hybrid DFT (HSE06) gives CaSbO3 (R3) a calculated minimum direct energy gap of 3.45 eV and a calculated Eg^SOC of 3.08 eV.
hybrid DFT (HSE06) predicts that SrO3 (Aea2) has a calculated minimum direct energy gap of 4.46 eV and a calculated Eg^SOC of 4.46 eV.
hybrid DFT (HSE06) gives In2LiI3 (Pnma) a calculated minimum direct energy gap of 2.64 eV.
hybrid DFT (HSE06) predicts that CeGeO4 (cerium(IV) germanate) (I41/a) has a calculated minimum direct energy gap of 3.43 eV, a density ρ of 6.45 g/cm3 and a formation energy ΔEcp relative to the most competing phases of 19 meV atom⁻¹.